Calculated properties

According to GW (G₀W₀@PBEsol), ClIIn2 in Amm2 has a computed energy gap of 1.70 eV.
According to GGA-PBE, the lithium tin molybdenum oxide Li2SnMoO6 in R-3 (biaxial ε∥ = -4.5%, (0001) plane) has a computed energy gap of 2.47 eV.
According to GGA-PBEsol, intermetallic Ag5NiSn2 in Pmm2 (uniaxial strain ∥ [100]: -2%) has a computed energy gap of 0.00 eV.
At the r²SCAN level, the mercury thallium telluride HgTl2Te4 in I-4 shows a computed energy gap of 0.16 eV.
According to GLLB-SC, Pb3HfF10 in Pmmm has a computed energy gap of 6.00 eV.
As measured, SnO2 (phase not stated) has a band gap of 3.5 eV (approximate value, undoped n-type). At the HSE06@PBE level, the tin oxide SnO2 in P4_2/nmc shows a computed energy gap of 2.09 eV.
At the HSE level, Co4GeSi3 in R3 (+1.5% uniaxial strain along [0001], other dimensions held) shows a computed energy gap of 0.00 eV.
According to rSCAN, intermetallic Mn3Co3Sn2 in P-4m2 has a computed energy gap of 0.00 eV.
According to r²SCAN, the scandium tantalum oxide ScTaO4 in P-4m2 has a computed energy gap of 3.01 eV.
According to GGA-PBEsol, the chromium nitride CrN in I4/mmm (uniaxial strain ∥ [001]: +1%) has a computed energy gap of 0.00 eV.
Measurements on SnO (P4/nmm) find a band gap of 0.7 eV (indirect, approximate). According to DFT-LDA, α-SnO in P4/nmm has a computed energy gap of 0.18 eV.
According to PBE+D3(BJ), the cesium gold bismuth bromide Cs2AuBiBr6 in P4/mmm has a computed energy gap of 0.00 eV.